HSE06 gives a neutral H vacancy (VH) in AlIrCeH2 (#194) (calculated in a cell of 30 atoms) (remark: doubtful) a net spin moment of the cell of 6.18 μB. LDA predicts that Cd substituting for Nb in monoclinic AlNbO4 (C2/m) (25% Cd) has a net spin moment of the cell of 3 μB and a largest spin moment on one atom of 1.019 μB. PBEsol gives a Pb atom occupying a Zr lattice site (PbZr) in zirconium trisulphide (#11) (1 of 8 replaced) a net spin moment of the cell of 1.998 μB and a largest spin moment on one atom of 0.223 μB. r2SCAN gives a Sb atom occupying an Ir lattice site (SbIr) in IrCa4O6 (#167) (1 of 4 replaced) a net spin moment of the cell of 2 μB and a largest spin moment on one atom of 0.517 μB. AM05 gives a neutral Ga antisite on the P site (GaP) (next to 4 In) in ordered In0.6Ga0.4P0.4Sb0.6 (#8) (calculated in a cell of 30 atoms) (remark: doubtful: the moment doesn't fit the electron count, so bands are partly filled on this k-mesh) a net spin moment of the cell of 0.705 μB and a largest spin moment on one atom of 0.083 μB. r2SCAN gives La substituting for Ba (5-fold site) in Ba2OFAt (C2/m) (1 in 12) (remark: doubtful: the k-mesh, or the interpolation on it, may be too coarse) a net spin moment of the cell of 0.926 μB. LDA predicts that a Bi atom occupying a Se lattice site (BiSe) in a sheet of MgPSe3 (1 of 24 replaced) has a net spin moment of the cell of 1 μB and a largest spin moment on one atom of 0.227 μB. optB86b-vdW predicts that a neutral Hf vacancy (VHf) in ordered Hf0.5Zr0.5O2 (#109) (calculated in a cell of 24 atoms) (remark: doubtful: the moment doesn't fit the electron count, so bands are partly filled on this k-mesh) has a net spin moment of the cell of 3.051 μB and a largest spin moment on one atom of 0.609 μB. PBE0 gives a Ta atom occupying a Pb lattice site (TaPb) in rock-salt lead(II) telluride (1 of 16 replaced) a net spin moment of the cell of 3 μB and a largest spin moment on one atom of 1.740 μB. PBEsol predicts that Co substituting for Sn in cubic BaSnO3 (Pm-3m) (1 in 8) has a net spin moment of the cell of 5 μB and a largest spin moment on one atom of 3.068 μB. r2SCAN gives a neutral Al vacancy in AlPO4 (Cmcm) (48-atom cell) a net spin moment of the cell of 2.967 μB and a largest spin moment on one atom of 0.563 μB. LDA predicts that a neutral In vacancy (VIn) (site 1 of 3) in Al3In3P4As2 (#156) (calculated in a cell of 36 atoms) (remark: doubtful) has a net spin moment of the cell of 0.001 μB and a largest spin moment on one atom of 0.000 μB. PBEsol predicts that a Co atom occupying a Ni lattice site (CoNi) in NiNa2O2 (#36) (1 of 6 replaced) has a net spin moment of the cell of 1 μB and a largest spin moment on one atom of 0.791 μB. r2SCAN+D3(BJ)-ATM predicts that a neutral I vacancy (VI) (next to 3 Sr) in a sheet of CaSr2I6 (calculated in a cell of 45 atoms) has a net spin moment of the cell of 1 μB and a largest spin moment on one atom of 0.071 μB. PBEsol gives a Pb atom occupying a B lattice site (PbB) in copper(I) tetracyanoborate (#215) (1 of 4 replaced) a net spin moment of the cell of 0.982 μB and a largest spin moment on one atom of 0.194 μB. BLYP gives a neutral La vacancy (VLa) in Zn3LaN3 (#194) (calculated in a cell of 42 atoms) a net spin moment of the cell of 1.048 μB and a largest spin moment on one atom of 0.141 μB. r2SCAN+D3(BJ) predicts that a Mg atom occupying a Ge lattice site (MgGe) in argutite (germanium oxide) (1 of 8 replaced) (remark: doubtful: the moment doesn't fit the electron count, so bands are partly filled on this k-mesh) has a net spin moment of the cell of 1.658 μB and a largest spin moment on one atom of 0.202 μB. BLYP predicts that Ir substituting for Ru in Na4RuH6 (R-3c) (1 in 4) (remark: doubtful) has a net spin moment of the cell of 0.006 μB and a largest spin moment on one atom of 0.000 μB. WC gives a Ge atom occupying a N lattice site (GeN) (next to 1 Al and 3 Ga) in ordered Ga2.5Al0.5N2P (#143) (1 of 12 replaced) (remark: doubtful) a net spin moment of the cell of 0.395 μB and a largest spin moment on one atom of 0.041 μB. r2SCAN predicts that a neutral vanadium antisite on the Ru site in AlRuVTa (#216) (calculated in a cell of 32 atoms) (remark: doubtful) has a net spin moment of the cell of 20.99 μB and a largest spin moment on one atom of 2.288 μB. LDA gives a neutral K vacancy (VK) in KH8N3 (#20) (calculated in a cell of 48 atoms) a net spin moment of the cell of 1 μB and a largest spin moment on one atom of 0.163 μB. r2SCAN+rVV10 predicts that a neutral O interstitial (O_{i}) in copper(II) molybdate (#63) (calculated in a cell of 36 atoms) has a net spin moment of the cell of 6 μB and a largest spin moment on one atom of 0.713 μB. LDA+U gives a neutral O vacancy (VO) (site 1 of 2) in PbCr2Tl2O8 (#166) (calculated in a cell of 26 atoms) a net spin moment of the cell of 2.001 μB and a largest spin moment on one atom of 2.271 μB. r2SCAN gives an Au atom occupying a Zn lattice site (AuZn) (site 3 of 3) in InZn3ScO6 (#160) (1 of 9 replaced) a net spin moment of the cell of 1 μB and a largest spin moment on one atom of 0.435 μB. PBEsol predicts that a Sn atom occupying a vanadium lattice site (Sn_{V}) in palmierite-type strontium orthovanadate (Sn doping level: 25%) has a net spin moment of the cell of 1 μB. PBEsol predicts that a Co atom occupying an Al lattice site (CoAl) in AlWO4 (#12) (Co doping level: 25%) (remark: doubtful) has a net spin moment of the cell of 0.500 μB and a largest spin moment on one atom of 0.329 μB. r2SCAN+D4 predicts that a S atom occupying a Br lattice site (SBr) in BaH5O3Br (#129) (1 of 4 replaced) has a net spin moment of the cell of 1 μB and a largest spin moment on one atom of 0.862 μB. rVV10 predicts that a neutral F interstitial in La2H2Cl3I (P3m1) (32-atom cell) (remark: doubtful: the moment doesn't fit the electron count, so bands are partly filled on this k-mesh) has a net spin moment of the cell of 0.778 μB and a largest spin moment on one atom of 0.201 μB. PBEsol gives a neutral Sn antisite on the Fe site (SnFe) in Sn4CoFe (#97) (calculated in a cell of 24 atoms) (remark: doubtful) a net spin moment of the cell of 0.741 μB. r2SCAN+D3(BJ) gives a neutral F vacancy (VF) (next to 1 Li, 1 Na and 2 Y) in ordered Na0.5Li0.5YF4 (#63) (calculated in a cell of 24 atoms) a net spin moment of the cell of 1 μB and a largest spin moment on one atom of 0.083 μB. PBEsol predicts that a Nb atom occupying a Sc lattice site (NbSc) (site 1 of 2) in scandium sesquisulfide (#70) (1 of 16 replaced) (remark: doubtful) has a net spin moment of the cell of 0.321 μB and a largest spin moment on one atom of 0.139 μB. r2SCAN+D3(BJ)-ATM gives a S atom occupying a Cl lattice site (S_{Cl}) (next to 1 V) in VK2Cl3F (#71) (1 of 15 replaced) (remark: not the ground state) a net spin moment of the cell of 14 μB and a largest spin moment on one atom of 2.376 μB.